Simulation summary

Compound, Case, Theory, Remark, Result
gas-phase ligand exchange MoHCp(CO)3 + SiH3N(CH3)2 → Mo(N(CH3)2)Cp(CO)3 + SiH4, -, transition-state theory with Eckart tunneling on PBE0-D3(BJ)//ωB97X-D3(BJ), "not checked against measurements; part of the path wasn't followed, so the barrier may be higher", log₁₀[k∞(100 °C)/(cm³ molec⁻¹ s⁻¹)] -49.9; log₁₀[k∞(200 °C)/(cm³ molec⁻¹ s⁻¹)] -42.8; log₁₀[k∞(300 °C)/(cm³ molec⁻¹ s⁻¹)] -38.2; log₁₀[k∞(400 °C)/(cm³ molec⁻¹ s⁻¹)] -34.9
the gas-phase protolysis PtF6 + (CH3)2NNH2 → Pt(CH3N(CH3)NH)F5 + HF, -, transition-state theory with Eckart tunneling on PBE0-D3(BJ)//ωB97X-D3(BJ), "the same calculation in ωB97M-V missed its lab check on rates; in ωB97M-V at 300 °C it's limited by collisions, so only an upper bound; one step's saddle wasn't found in DFT; needs a change of spin, so may be far slower; overstated, as the saddle lies below the reactants; a path in another spin may be far faster; strong spin-orbit coupling is left out", log10 of the high-pressure-limit rate constant (cm³ molecule⁻¹ s⁻¹) for the singlet pathway at 100 °C -9.5; log10 of the high-pressure-limit rate constant (cm³ molecule⁻¹ s⁻¹) for the singlet pathway at 200 °C -9.5; log10 of the high-pressure-limit rate constant (cm³ molecule⁻¹ s⁻¹) for the singlet pathway at 300 °C -9.4; log10 of the high-pressure-limit rate constant (cm³ molecule⁻¹ s⁻¹) for the singlet pathway at 400 °C -9.4
gas-phase silylation MoO2(acac)2 + SiHCl3 → MoO2(SiCl3)(acac) + Hacac, "Hacac: acetylacetone (enol), acac: acetylacetonate", transition-state theory with Eckart tunneling on ωB97M-V//ωB97X-D3(BJ), not checked against measurements; a far lower saddle may exist; another path may be far faster, log₁₀[k∞(100 °C)/(cm³ molec⁻¹ s⁻¹)] -43.6; log₁₀[k∞(200 °C)/(cm³ molec⁻¹ s⁻¹)] -37.8; log₁₀[k∞(300 °C)/(cm³ molec⁻¹ s⁻¹)] -34.0; log₁₀[k∞(400 °C)/(cm³ molec⁻¹ s⁻¹)] -31.3
the gas-phase abstraction MoH2(EtCp)2 + NH2 → MoH(EtCp)2 + NH3, -, transition-state theory with Eckart tunneling on ωB97M-V//ωB97X-D3(BJ), "not checked against measurements; overstated, as the saddle lies below the reactants", log₁₀[k∞(100 °C)/(cm³ molec⁻¹ s⁻¹)] -12.2; log₁₀[k∞(200 °C)/(cm³ molec⁻¹ s⁻¹)] -12.4; log₁₀[k∞(300 °C)/(cm³ molec⁻¹ s⁻¹)] -12.5; log₁₀[k∞(400 °C)/(cm³ molec⁻¹ s⁻¹)] -12.5
Ti(CH3)Cl3 + SiH(CH3)3 → TiHCl3 + Si(CH3)4 (gas-phase ligand exchange), -, transition-state theory with Eckart tunneling on r2SCAN-D4//ωB97X-D3(BJ), not checked against measurements, log₁₀[k∞(100 °C)/(cm³ molec⁻¹ s⁻¹)] -31.8; log₁₀[k∞(200 °C)/(cm³ molec⁻¹ s⁻¹)] -28.5; log₁₀[k∞(300 °C)/(cm³ molec⁻¹ s⁻¹)] -26.3; log₁₀[k∞(400 °C)/(cm³ molec⁻¹ s⁻¹)] -24.7
the gas-phase ligand exchange SiH(OCH3)3 + SiH4 → SiH2(OCH3)2 + SiH3OCH3, -, transition-state theory with Eckart tunneling on r2SCAN-D4//ωB97X-D3(BJ), "not checked against measurements; part of the path wasn't followed, so the barrier may be higher", log₁₀[k∞(100 °C)/(cm³ molec⁻¹ s⁻¹)] -28.7; log₁₀[k∞(200 °C)/(cm³ molec⁻¹ s⁻¹)] -25.6; log₁₀[k∞(300 °C)/(cm³ molec⁻¹ s⁻¹)] -23.5; log₁₀[k∞(400 °C)/(cm³ molec⁻¹ s⁻¹)] -22.0
Mo(CH3)Cl4 + Al(CH3)3 → Mo(CH3)2Cl3 + Al(CH3)2Cl (gas-phase ligand exchange), -, transition-state theory with Eckart tunneling on PW6B95-D3(BJ)//ωB97X-D3(BJ), "not checked against measurements; in ωB97M-V at 300 °C it's limited by collisions, so only an upper bound; overstated, as the saddle lies below the reactants", log₁₀[k∞(100 °C)/(cm³ molec⁻¹ s⁻¹)] -9.5; log₁₀[k∞(200 °C)/(cm³ molec⁻¹ s⁻¹)] -9.5; log₁₀[k∞(300 °C)/(cm³ molec⁻¹ s⁻¹)] -9.7; log₁₀[k∞(400 °C)/(cm³ molec⁻¹ s⁻¹)] -10.3
gas-phase abstraction Ru(acac)3 + H → Ru(CH3C(O)CHC(CH2)O)(acac)2 + H2, acac: acetylacetonate, transition-state theory with Eckart tunneling on ωB97M-V//ωB97X-D3(BJ), not checked against measurements, log₁₀[k∞(100 °C)/(cm³ molec⁻¹ s⁻¹)] -14.8; log₁₀[k∞(200 °C)/(cm³ molec⁻¹ s⁻¹)] -14.1; log₁₀[k∞(300 °C)/(cm³ molec⁻¹ s⁻¹)] -13.5; log₁₀[k∞(400 °C)/(cm³ molec⁻¹ s⁻¹)] -13.1
gas-phase reaction SiH2I2 + HBr → SiH2BrI + HI, -, transition-state theory with Eckart tunneling on PW6B95-D3(BJ)//ωB97X-D3(BJ), the same calculation in ωB97M-V missed its lab check on rates, log₁₀[k∞(100 °C)/(cm³ molec⁻¹ s⁻¹)] -32.4; log₁₀[k∞(200 °C)/(cm³ molec⁻¹ s⁻¹)] -28.2; log₁₀[k∞(300 °C)/(cm³ molec⁻¹ s⁻¹)] -25.5; log₁₀[k∞(400 °C)/(cm³ molec⁻¹ s⁻¹)] -23.6
the gas-phase ligand exchange RhCl3 + SiH2Cl2 → RhHCl2 + SiHCl3, -, transition-state theory with Eckart tunneling on r2SCAN-D4//ωB97X-D3(BJ), "not checked against measurements; in ωB97M-V at 300 °C it's limited by collisions, so only an upper bound; a ground state's spin is unsure; needs a change of spin, so may be far slower; overstated, as the saddle lies below the reactants; a second search found a slower path, over a saddle", log10 of the high-pressure-limit rate constant (cm³ molecule⁻¹ s⁻¹) for the singlet pathway at 100 °C -9.6; log10 of the high-pressure-limit rate constant (cm³ molecule⁻¹ s⁻¹) for the singlet pathway at 200 °C -9.5; log10 of the high-pressure-limit rate constant (cm³ molecule⁻¹ s⁻¹) for the singlet pathway at 300 °C -9.5; log10 of the high-pressure-limit rate constant (cm³ molecule⁻¹ s⁻¹) for the singlet pathway at 400 °C -9.5
GaH2F + SiH4 → GaH3 + SiH3F (gas-phase ligand exchange), -, transition-state theory with Eckart tunneling on PW6B95-D3(BJ)//ωB97X-D3(BJ), not checked against measurements, log₁₀[k∞(100 °C)/(cm³ molec⁻¹ s⁻¹)] -15.8; log₁₀[k∞(200 °C)/(cm³ molec⁻¹ s⁻¹)] -15.2; log₁₀[k∞(300 °C)/(cm³ molec⁻¹ s⁻¹)] -14.7; log₁₀[k∞(400 °C)/(cm³ molec⁻¹ s⁻¹)] -14.3
gas-phase reaction RuO(OH)F3 + H2O → RuO(OH)2F2 + HF, -, transition-state theory with Eckart tunneling on ωB97M-V//ωB97X-D3(BJ), this method missed its lab check on rates, log₁₀[k∞(100 °C)/(cm³ molec⁻¹ s⁻¹)] -16.1; log₁₀[k∞(200 °C)/(cm³ molec⁻¹ s⁻¹)] -15.7; log₁₀[k∞(300 °C)/(cm³ molec⁻¹ s⁻¹)] -15.4; log₁₀[k∞(400 °C)/(cm³ molec⁻¹ s⁻¹)] -15.2
SnH(CH3)3 + SiH4 → SnH2(CH3)2 + SiH3CH3 (gas-phase ligand exchange), -, transition-state theory with Eckart tunneling on ωB97M-V//ωB97X-D3(BJ), not checked against measurements, log₁₀[k∞(100 °C)/(cm³ molec⁻¹ s⁻¹)] -49.7; log₁₀[k∞(200 °C)/(cm³ molec⁻¹ s⁻¹)] -42.0; log₁₀[k∞(300 °C)/(cm³ molec⁻¹ s⁻¹)] -36.9; log₁₀[k∞(400 °C)/(cm³ molec⁻¹ s⁻¹)] -33.3
gas-phase reaction MoF5 + N2H4 → Mo(NH2NH)F4 + HF, -, transition-state theory with Eckart tunneling on PBE0-D3(BJ)//ωB97X-D3(BJ), "the same calculation in ωB97M-V missed its lab check on rates; overstated, as the saddle lies below the reactants", log₁₀[k∞(100 °C)/(cm³ molec⁻¹ s⁻¹)] -9.6; log₁₀[k∞(200 °C)/(cm³ molec⁻¹ s⁻¹)] -10.5; log₁₀[k∞(300 °C)/(cm³ molec⁻¹ s⁻¹)] -11.3; log₁₀[k∞(400 °C)/(cm³ molec⁻¹ s⁻¹)] -11.8
gas-phase ligand exchange Co(EtCp)2 + AlH3 → CoH(EtCp) + AlH2(EtCp), -, transition-state theory with Eckart tunneling on PBE0-D3(BJ)//ωB97X-D3(BJ), "not checked against measurements; needs a change of spin, so may be far slower; another path, which needs no crossing of spins, may set the rate; overstated, as the saddle lies below the reactants", common logarithm of the quartet-path rate coefficient (cm³ molec⁻¹ s⁻¹) in the high-pressure limit (HPL) at 100 °C -14.9; common logarithm of the quartet-path rate coefficient (cm³ molec⁻¹ s⁻¹) in the high-pressure limit (HPL) at 200 °C -12.9; common logarithm of the quartet-path rate coefficient (cm³ molec⁻¹ s⁻¹) in the high-pressure limit (HPL) at 300 °C -12.1; common logarithm of the quartet-path rate coefficient (cm³ molec⁻¹ s⁻¹) in the high-pressure limit (HPL) at 400 °C -12.2
the gas-phase protolysis Rh(CH2CHCH2)(CO)2 + CH3SH → Rh(CH3S)(CO)2 + CH3CHCH2, -, transition-state theory with Eckart tunneling on PW6B95-D3(BJ)//ωB97X-D3(BJ), the same calculation in ωB97M-V missed its lab check on rates, log₁₀[k∞(100 °C)/(cm³ molec⁻¹ s⁻¹)] -20.3; log₁₀[k∞(200 °C)/(cm³ molec⁻¹ s⁻¹)] -19.1; log₁₀[k∞(300 °C)/(cm³ molec⁻¹ s⁻¹)] -18.4; log₁₀[k∞(400 °C)/(cm³ molec⁻¹ s⁻¹)] -17.8